Calculated properties

amorphous InGaZnO4, O atom (neighbours Zn at 1.86 Å (which has 3 O), In at 2.04 Å (5 O), In at 2.10 Å (5 O); 3.3 Å from the defect) at an O vacancy (charge +2; the missing O was bonded to 2 In and 1 Ga; nearest metals In at 2.3 Å, Ga at 2.9 Å, In at 3.0 Å, Ga at 3.7 Å and Ga at 3.8 Å) | LAK on r²SCAN geometries (remark: such values missed their lab check; a learned potential made the glass) | quadrupole coupling C_Q of ¹⁷O: 4.23 MHz | field-gradient asymmetry η: 0.05
amorphous In-Zn oxide (In:Zn = 1:2), O atom (bonded to 3 In and 1 Zn; 3.07 Å from the defect) at interstitial H (charge -1; as H on metal; nearest metals In at 1.9 Å, In at 1.9 Å, In at 3.1 Å, Zn at 3.1 Å and Zn at 3.2 Å) | HSE06 on r²SCAN geometries (remark: such values missed their lab check; a learned potential made the glass; usually not the lowest form at this charge) | quadrupole coupling C_Q of ¹⁷O: 1.74 MHz
amorphous In-Ga oxide (In:Ga = 3:1), O atom (bonded to 2 In and 1 Ga at 1.83 to 2.18 Å), defect-free, quenched sample 1 | HSE06 on r²SCAN geometries (remark: such values missed their lab check; a learned potential made the glass) | quadrupole coupling C_Q of ¹⁷O: 4.72 MHz
amorphous phase of In-Ga-Zn-O with 4:1:1 cation stoichiometry, O atom (bonded to 3 In; 2.94 Å from the defect) at an O vacancy (charge 0; the missing O was bonded to 4 In; nearest metals In at 1.6 Å, In at 2.0 Å, In at 2.2 Å, In at 2.6 Å and Ga at 3.7 Å) | r2SCAN meta-GGA (remark: such values missed their lab check; a learned potential made the glass; it may ionize in a larger cell) | quadrupole coupling C_Q of ¹⁷O: 5.00 MHz | field-gradient asymmetry η: 0.55
amorphous Ga-Zn-O with Ga:Zn = 5:1, O atom (bonded to 3 Ga; 2.81 Å from the defect) at an O vacancy holding one H (charge +1; as H on metal; the missing O was bonded to 3 Ga; nearest metals Ga at 1.8 Å, Ga at 2.0 Å, Ga at 2.0 Å, Zn at 3.2 Å and Ga at 3.4 Å) | r2SCAN meta-GGA (remark: such values missed their lab check; a learned potential made the glass; includes a lasting rearrangement of the glass) | quadrupole coupling C_Q of ¹⁷O: 5.22 MHz | field-gradient asymmetry η: 0.20
amorphous phase of In-Ga-Zn-O with 2:1:1 cation stoichiometry, O atom (bonded to 2 In and 2 Ga; to 3 In and 1 Ga without the defect; 3.23 Å from the defect) at interstitial H (charge -1; as a hydroxyl; nearest metals Ga at 2.4 Å, Zn at 2.6 Å, Ga at 2.6 Å, Ga at 2.6 Å and In at 2.9 Å) | LAK on r²SCAN geometries (remark: such values missed their lab check; a learned potential made the glass; the structure isn't a minimum in HSE06; metals trap two of the electrons, and in HSE06 such forms are almost never as stable as charge +1; includes a lasting rearrangement of the glass) | quadrupole coupling C_Q of ¹⁷O: -2.84 MHz
amorphous In-Ga-Zn oxide (In:Ga:Zn = 3:1:1), O atom (bonded to 3 In and 1 Zn at 1.92 to 2.44 Å), defect-free, quenched sample 1 | r2SCAN meta-GGA (remark: such values missed their lab check; a learned potential made the glass) | quadrupole coupling C_Q of ¹⁷O: 3.00 MHz | field-gradient asymmetry η: 0.53
amorphous phase of In-Ga-Zn-O with 2:2:1 cation stoichiometry, O atom (bonded to 1 In, 1 Ga and 2 Zn; 2.73 Å from the defect) at interstitial H (charge +1; as a hydroxyl; nearest metals Ga at 2.4 Å, Ga at 2.4 Å, In at 2.9 Å, In at 3.1 Å and Ga at 3.1 Å) | HSE06 on r²SCAN geometries (remark: such values missed their lab check; a learned potential made the glass) | quadrupole coupling C_Q of ¹⁷O: 3.44 MHz
amorphous phase of In-Ga-Zn-O with 1:1:4 cation stoichiometry, O atom (bonded to 2 In, 1 Ga and 1 Zn; 3.54 Å from the defect) at an O vacancy holding one H (charge -1; as H on metal; the missing O was bonded to 1 In and 3 Zn; nearest metals Ga at 1.5 Å, In at 1.8 Å, Zn at 2.5 Å, Zn at 2.6 Å and Zn at 3.3 Å) | HSE06 on r²SCAN geometries (remark: such values missed their lab check; a learned potential made the glass; metals trap two of the electrons, and in HSE06 such forms are almost never as stable as charge +1) | quadrupole coupling C_Q of ¹⁷O: 2.86 MHz
amorphous phase of In-Ga-Zn-O with 3:1:2 cation stoichiometry, O atom (bonded to 2 In and 1 Ga at 1.81 to 2.14 Å), undefected host, quenched structure no. 1 | r²SCAN with semicore states (remark: such values missed their lab check; a learned potential made the glass) | quadrupole coupling C_Q of ¹⁷O: 4.83 MHz
amorphous In-Zn-O with In:Zn = 2:1, O atom (bonded to 3 In and 1 Zn at 2.09 to 2.22 Å), undefected host, quenched structure no. 2 | r²SCAN with semicore states (remark: such values missed their lab check; a learned potential made the glass) | quadrupole coupling C_Q of ¹⁷O: 1.25 MHz
amorphous phase of In-Ga-Zn-O with 1:1:2 cation stoichiometry, O atom (bonded to 1 In and 3 Zn; 3.94 Å from the defect) at interstitial H (charge -1; as a hydroxyl; nearest metals Zn at 2.3 Å, In at 2.5 Å, In at 2.8 Å, Zn at 2.8 Å and Ga at 3.1 Å) | HSE06 on r²SCAN geometries (remark: such values missed their lab check; a learned potential made the glass; it may ionize in a larger cell; metals trap two of the electrons, and in HSE06 such forms are almost never as stable as charge +1; includes a lasting rearrangement of the glass) | quadrupole coupling C_Q of ¹⁷O: -2.90 MHz
amorphous In-Zn oxide (In:Zn = 1:3), O atom (bonded to 1 In and 3 Zn; 3.34 Å from the defect) at an O vacancy (charge 0; the missing O was bonded to 3 In and 1 Zn; nearest metals In at 2.0 Å, In at 2.0 Å, In at 2.7 Å, Zn at 2.7 Å and Zn at 2.9 Å) | r2SCAN meta-GGA (remark: such values missed their lab check; a learned potential made the glass; it may ionize in a larger cell) | quadrupole coupling C_Q of ¹⁷O: -2.39 MHz | field-gradient asymmetry η: 0.51
amorphous phase of In-Ga-Zn-O with 1:3:2 cation stoichiometry, O atom (bonded to 2 Ga and 2 Zn; to 2 Ga and 1 Zn without the defect; 3.16 Å from the defect) at an O vacancy (charge +2; the missing O was bonded to 2 In and 1 Zn; nearest metals In at 2.2 Å, In at 2.5 Å, Zn at 2.7 Å, Ga at 3.4 Å and Ga at 3.5 Å) | LAK on r²SCAN geometries (remark: such values missed their lab check; a learned potential made the glass; includes a lasting rearrangement of the glass) | quadrupole coupling C_Q of ¹⁷O: 3.38 MHz
amorphous In-Ga-O with In:Ga = 1:1, O atom (bonded to 3 In and 1 Ga at 2.03 to 2.18 Å), undefected host, quenched structure no. 4 | r2SCAN meta-GGA (remark: such values missed their lab check; a learned potential made the glass) | quadrupole coupling C_Q of ¹⁷O: 2.12 MHz | field-gradient asymmetry η: 0.69
amorphous Ga-Zn oxide (Ga:Zn = 1:5), O atom (bonded to 2 Ga and 1 Zn; 2.53 Å from the defect) at an O vacancy (charge +2; the missing O was bonded to 1 Ga and 3 Zn; nearest metals Zn at 2.3 Å, Zn at 2.4 Å, Ga at 2.7 Å, Zn at 2.7 Å and Zn at 3.2 Å) | HSE06 on r²SCAN geometries (remark: such values missed their lab check; a learned potential made the glass) | quadrupole coupling C_Q of ¹⁷O: 4.29 MHz
amorphous phase of In-Ga-Zn-O with 4:2:3 cation stoichiometry, O atom (bonded to 1 In and 3 Zn at 1.95 to 2.19 Å), undefected host, quenched structure no. 6 | LAK on r²SCAN geometries (remark: such values missed their lab check; a learned potential made the glass) | quadrupole coupling C_Q of ¹⁷O: -1.05 MHz
amorphous phase of In-Ga-Zn-O with 2:1:3 cation stoichiometry, O atom (bonded to 4 In; 3.80 Å from the defect) at an O vacancy (charge +2; the missing O was bonded to 2 In and 1 Zn; nearest metals Zn at 2.1 Å, In at 2.2 Å, In at 2.3 Å, In at 3.3 Å and Zn at 3.5 Å) | LAK on r²SCAN geometries (remark: such values missed their lab check; a learned potential made the glass) | quadrupole coupling C_Q of ¹⁷O: -1.65 MHz